DFT-r2SCAN gives InN8Sc5Y2 in Cmmm a cell parameter a of 6.579 Å, a cell length b of 9.224 Å and a lattice constant c of 6.581 Å.
DFT-PBEsol gives cubic manganese hexafluorozirconate a maximum local spin moment of 4.571 μ_B.
LAK predicts that a (001) slab of CaC2-type barium dioxide (6.8 Å film) has an ionisation energy of 4.69 eV.
DFT-PBEsol predicts that the (111) surface of bcc Fe in Im-3m (7.2 Å film) has a WF of 4.12 eV. Measurements on it find a work function of 4.81 eV (bcc, single crystal, (111) face, photoemission).
DFT-PBEsol predicts that a (11-20) slab of AlInS3 in R3c (9.4 Å film) has a conduction band minimum below the vacuum level of 4.82 eV.
DFT-PBE gives Al4F3N3 in C2 (remark: without LO-TO splitting) an ω_max(Γ) of 811 1/cm.
DFT-r2SCAN predicts that neutral V_Si in zinc orthosilicate phase II (28-atom cell) (remark: doubtful) has a maximum local spin moment of 0.757 μ_B.
DFT-PBEsol gives AlCl6Cs2In in Fm-3m a D_calc of 3.472 g/cc, an average nearest-neighbor distance of 2.682 Å, a cell parameter a of 10.59 Å and an average distance from Cl to the nearest atom of 2.336 Å.